Computed values

orthorhombic PtGe(001) on L12 ScRh₃(110) | r2SCAN+rVV10 | work of separation W_sep: 3.52 J m-2 | shortest interatomic distance across the interface: 2.46 Å | contact potential Vc: 0.40 eV
Ir(111) coating on TiN(110) | r2SCAN+rVV10 | work of separation W_sep: 4.13 J m-2 | interfacial work of adhesion (bounded above by 2γ of the metal): 4.13 J m-2 | equilibrium wetting angle θeq: 65 ° | separation between the metal and substrate slabs: 2.09 Å
orthorhombic TiSi(210) on orthorhombic Ca₂Sn(100) | r2SCAN+rVV10 (remark: this method failed a lab check: work of separation) | work of separation W_sep: 1.29 J m-2
I4/m Hf5Te4(110) on P63mc ZnO(11-20) | r2SCAN+rVV10 (remark: this method failed a lab check: work of separation) | work of separation W_sep: 1.29 J m-2
cubic InP(110) on cubic TiPtGe(110) | r2SCAN+rVV10 | work of separation W_sep: 2.51 J m-2 | shortest interatomic distance across the interface: 2.48 Å | dipole potential step across the interface: -0.18 eV
antifluorite Rh₂P(100) on tetragonal CoPt(001) | r2SCAN+rVV10 | work of separation W_sep: 5.56 J m-2 | shortest interatomic distance across the interface: 2.57 Å | contact potential Vc: 0.32 eV
Ni(001) coating on HfSiO₄(100) | r2SCAN+rVV10 (remark: this method failed a lab check: a work of adhesion's change between two substrates) | work of separation W_sep: 1.33 J m-2 | interfacial work of adhesion (bounded above by 2γ of the metal): 1.33 J m-2 | equilibrium wetting angle θeq: 123 °
cubic CaSe(100) on B3 AlSb(110) | r2SCAN+rVV10 | work of separation W_sep: 0.52 J m-2 | shortest interatomic distance across the interface: 2.53 Å | dipole potential step across the interface: -1.22 eV
P4/nmm ZrSiS(001) on Pbcn CaNb2O6(010) | r2SCAN+rVV10 (remark: this method failed a lab check: work of separation) | work of separation W_sep: 1.27 J m-2
Ag(111) coating on TiO2-terminated SrTiO₃(001) | r2SCAN+rVV10 (remark: this method failed a lab check: a work of adhesion's change between two substrates) | work of separation W_sep: 0.86 J m-2 | interfacial work of adhesion (bounded above by 2γ of the metal): 0.86 J m-2 | equilibrium wetting angle θeq: 108 °
tetragonal SrGa₄(101) on rhombohedral GeSb₂Te₄(0001) | r2SCAN+rVV10 (remark: this method failed a lab check: work of separation) | work of separation W_sep: 0.88 J m-2
I4mm BaSrTi2O6(110) [perovskite (100)] on Pnma CaZrO3(010) | r2SCAN+rVV10 | work of separation W_sep: 2.94 J m-2 | shortest interatomic distance across the interface: 1.91 Å | dipole potential step across the interface: 1.94 eV
cubic InP(110) on cubic Cs₂PbCl₆(110) | r2SCAN+rVV10 | work of separation W_sep: 0.78 J m-2 | shortest interatomic distance across the interface: 2.10 Å | dipole potential step across the interface: -0.53 eV
tetragonal MoSi₂(110) on cubic perovskite KMgH₃(110) | r2SCAN+rVV10 (remark: this method failed a lab check: work of separation) | work of separation W_sep: 1.56 J m-2
P21/c MoO2(010) on P63/mmc Ru(0001) | r2SCAN+rVV10 | work of separation W_sep: 2.53 J m-2 | shortest interatomic distance across the interface: 1.99 Å | contact potential Vc: 1.07 eV
I41/amd Sn(110) on C2/c Li3TaO4(010) | r2SCAN+rVV10 (remark: this method failed a lab check: work of separation) | work of separation W_sep: 0.34 J m-2
cubic YSb(100) on B3 AlSb(100) | r2SCAN+rVV10 (remark: this method failed a lab check: work of separation) | work of separation W_sep: 1.18 J m-2
trigonal IrGe₄(101̄0) on wurtzite-kesterite Ag₂ZnSiS₄(010) | r2SCAN+rVV10 (remark: this method failed a lab check: work of separation) | work of separation W_sep: 0.94 J m-2
C49 ZrSi₂(010) on rhombohedral MgCN₂(011̄2) | r2SCAN+rVV10 (remark: this method failed a lab check: work of separation) | work of separation W_sep: 1.03 J m-2
trigonal PtSe₂(0001) on tetragonal BaWO₄(101) | r2SCAN+rVV10 (remark: this method failed a lab check: work of separation) | work of separation W_sep: 0.27 J m-2
CsCl-type HoMg(110) on trigonal Ge₂Sb₂Te₅(0001) | r2SCAN+rVV10 (remark: this method failed a lab check: work of separation) | work of separation W_sep: 1.69 J m-2
P4/mmm TiAlN2(001) [rock salt (100)] on Fm-3m Li2O(111) | r2SCAN+rVV10 (remark: this method failed a lab check: work of separation) | work of separation W_sep: 0.95 J m-2
tetragonal Nb₃Si₂(111) on monoclinic AlNbO₄(201̄) | r2SCAN+rVV10 (remark: this method failed a lab check: work of separation) | work of separation W_sep: 1.78 J m-2
Ag(001) coating on LiYF₄(101) | r2SCAN+rVV10 (remark: this method failed a lab check: a work of adhesion's change between two substrates) | work of separation W_sep: 0.40 J m-2 | interfacial work of adhesion (bounded above by 2γ of the metal): 0.40 J m-2 | equilibrium wetting angle θeq: 134 °